Compound & Space group & System & Method & Total energy per atom referenced to zero strain [meV atom⁻¹] & Axial stress under uniaxial loading (tensile positive) [GPa] \\
\hline
CuPt-ordered Ga2PAs & R3m & +1.5% uniaxial strain along [0001] & MACE-MPA-0 (machine-learned potential) & 1.854 & 1.781 \\